DFT (r2SCAN) run on Cr2P (space group Pnma), (112) surface finished: electron work function = 4.24 eV
DFT (PBEsol) run on (101̄1)-oriented Zr₃Ta₂N₄ surface (space group P6₃/mmc, hexagonal) finished: electron work function = 3.24 eV
DFT (r2SCAN) run on (110)-oriented MnFe₂PtB₂ surface (space group I4₁md, tetragonal) finished: electron work function = 4.86 eV
DFT (r2SCAN) run on Ba2Fe3PdAs4 (space group P42/mcm), (001) surface finished: electron work function = 1.23 eV
DFT (r2SCAN) run on FeAl2Ge (space group P42/mnm), (111) surface finished: electron work function = 4.34 eV
DFT (r2SCAN) run on (112̄2)-oriented Zr₅Pb₃O surface (space group P6₃/mcm, hexagonal) finished: electron work function = 3.74 eV
DFT (r2SCAN) run on (101̄2)-oriented C14 HfFe₂ surface (space group P6₃/mmc, hexagonal) finished: electron work function = 3.63 eV
DFT (r2SCAN) run on (0001)-oriented Nb₄V₃Mn₁₁ surface (space group P3̄m1, trigonal) finished: electron work function = 3.43 eV
r2SCAN+rVV10 run on (100)-oriented VBi₃ surface (space group Cmce, orthorhombic) finished: electron work function = 4.13 eV
DFT (r2SCAN) run on (110)-oriented Cr₂IrO₆ surface (space group P4₂/mnm, tetragonal) finished: electron work function = 6.13 eV
DFT (r2SCAN) run on (100)-oriented Mn₄Pd surface (space group I4/m, tetragonal) finished: electron work function = 3.72 eV
DFT (PBEsol) run on (112̄0)-oriented Co₈AlSi₄ surface (space group R3̄m, rhombohedral) finished: electron work function = 4.99 eV
DFT (r2SCAN) run on (101̄1)-oriented KTiS₂ surface (space group R3̄m, rhombohedral) finished: electron work function = 2.28 eV
DFT (r2SCAN) run on (105)-oriented LaCo₂B₂ surface (space group I4/mmm, tetragonal), spin-paired calculation finished: electron work function = 2.92 eV
DFT (r2SCAN) run on (111)-oriented ScMnAu₄ surface (space group P4/mmm, tetragonal) finished: electron work function = 4.16 eV
DFT (r2SCAN) run on (001)-oriented FeSi surface (space group P2₁/c, monoclinic) finished: electron work function = 4.52 eV
DFT (r2SCAN) run on Fe2AlB2 (space group Cmmm), (041) surface finished: electron work function = 4.65 eV
DFT (r2SCAN) run on (312̄)-oriented Sn₂Ge surface (space group C2/m, monoclinic) finished: electron work function = 4.52 eV
DFT (r2SCAN) run on (111)-oriented NbSi surface (space group Cmcm, orthorhombic) finished: electron work function = 4.45 eV
DFT (PBEsol) run on (114)-oriented MgNi₃Pd₄ surface (space group P4/mmm, tetragonal) finished: electron work function = 4.88 eV
DFT (r2SCAN) run on Y12FeCo4Pb (space group Immm), (011) surface finished: electron work function = 3.24 eV
r2SCAN+rVV10 run on (107)-oriented MoCr₂Mn₂ surface (space group I4/mmm, tetragonal) finished: electron work function = 4.45 eV
r2SCAN+rVV10 run on (0001)-oriented K₂Hg₃Sn₂ surface (space group R3̄m, rhombohedral) finished: electron work function = 3.05 eV
DFT (r2SCAN) run on (010)-oriented ScRhIr₅SnB surface (space group Imm2, orthorhombic) finished: electron work function = 4.60 eV
DFT (r2SCAN) run on (211)-oriented Rh₂CoGa surface (space group Fm3̄m, cubic) finished: electron work function = 4.59 eV
DFT (r2SCAN) run on Mo3Al2C (space group P4132), (210) surface finished: electron work function = 4.34 eV
r2SCAN+rVV10 run on (101)-oriented K₅Ti₆Te₁₂ surface (space group C2/m, monoclinic) finished: electron work function = 3.75 eV
DFT (r2SCAN) run on (104̄)-oriented Co₃NiAlSi₃ surface (space group P2₁, monoclinic), spin-paired calculation finished: electron work function = 4.80 eV
DFT (r2SCAN) run on (022̄1)-oriented Y₂Co₃Ru surface (space group R3̄m, rhombohedral) finished: electron work function = 3.20 eV
DFT (r2SCAN) run on breithauptite (NiSb) (space group P63/mmc), (10-10) surface, no spin finished: electron work function = 4.68 eV
DFT (r2SCAN) run on (0001)-oriented Zr₃Cd₂B₄ surface (space group P3̄m1, trigonal) finished: electron work function = 4.38 eV
DFT (r2SCAN) run on (111)-oriented Mo₃Mn surface (space group P4/mmm, tetragonal) finished: electron work function = 4.32 eV